SiO₂/Si(001) (model 2), Si atom (bonded to 2 O at 1.59 to 1.61 Å, 1 Cl at 2.10 Å and 1 Si at 2.38 Å; bonded to the added Cl; 0.6 Å into the Si from the interface) at a regular Si-Si bond with added H and Cl (charge 0; 1.0 Å into the Si from the interface) in a stack
functional: r²SCAN ΔSCF on HSE06 geometries
remark: atoms' shifts narrowly missed their lab check; one small model of the interface; the frozen core made Si's shifts 12% too large in test molecules
change in the same atom's Si 2p binding energy on introducing the defect: 1.01 eV

diamond cubic silicon (space group Fd-3m), native Si interstitial paired with Au at a substitutional site, charge -1, atom: Si with 1 Au at 2.29 Å and 3 Si at 2.32 Å, 2.3 Å from the defect
functional: PBEsol ΔSCF on r²SCAN geometries
remark: such values missed their lab check; one k-point can split like atoms by about 0.3 eV; the frozen core may make Si's shifts 10 to 20% too large
Si 2p core-level shift (CLS) referenced to the ideal bulk crystal: -0.83 eV

4H-SiC substrate with its polar faces covered by nitrided SiO₂, Si atom (bonded to 3 O at 1.61 to 1.64 Å and 1 Si at 2.57 Å; 1.3 Å from the defect's centre; 4.9 Å into the amorphous SiO2 from the interface at the Si face (0001) of 4H-SiC) at an O vacancy (charge 0; 4.6 Å into the amorphous SiO2 from the interface at the Si face (0001) of 4H-SiC) in a stack
functional: r²SCAN ΔSCF on HSE06 geometries
remark: atoms' shifts narrowly missed their lab check; one small model of the interface; the frozen core made Si's shifts 12% too large in test molecules
change in the same atom's Si 2p binding energy on introducing the defect: -0.68 eV